Crystal	Symmetry	Theory	Volume [Å³/atom]
WCo2Ni	P4/mmm	BEEF-vdW	11.8
SrMgPd2Zn	I-4m2	HSE06 hybrid DFT	21.2